crystal	symmetry	functional	result
intermetallic YNiZn2	No. 63	r²SCAN	absorption cross section per unit volume of a small sphere in water from 400 to 700 nm 15 μm²/μm³; absorption cross section per unit volume of a small sphere in water from 700 to 1350 nm 6.1 μm²/μm³
intermetallic SrMgZn2Ga	No. 107	r²SCAN	EFG V_zz (Ga) 4.08 ×10²¹ V/m²; electric field gradient asymmetry η at the gallium nucleus 0.00; absolute value of the nuclear quadrupole coupling constant of gallium 16.9 MHz; highest Ga NQR frequency 8.43 MHz
intermetallic Sr2NiRuGa6	No. 12	r²SCAN	elastic modulus c44 72.6 GPa; elastic modulus c55 52.8 GPa; elastic modulus c66 50.6 GPa; elastic modulus c15 27.2 GPa; elastic modulus c25 -28.3 GPa; elastic modulus c35 10.8 GPa
EuAl2Ge2	P-3m1	r²SCAN	number of electrons in occupied 4s states per Ge atom 1.2; E_F-referenced center of mass of the occupied Ge 4s partial DOS -8.94 eV; number of electrons in occupied 4p states per Ge atom 3.1; E_F-referenced center of mass of the occupied Ge 4p partial DOS -2.98 eV
WCrCoIr	Pmmm	r²SCAN	mean W Bader volume 14.0 Å³; mean Cr Bader volume 9.6 Å³; mean Co Bader volume 11.2 Å³; mean Ir Bader volume 17.8 Å³
NaTlCu2F8 (sodium thallium copper fluoride)	No. 97	r²SCAN	electron effective mass 12.00 mₑ
Sc2SbS	No. 166	r²SCAN	spectral position of the reflectivity minimum 670 nm; R at the reflectance dip 36 %
intermetallic Ca2PtGa2	No. 12	r²SCAN	N(E_F) 0.52 per eV per atom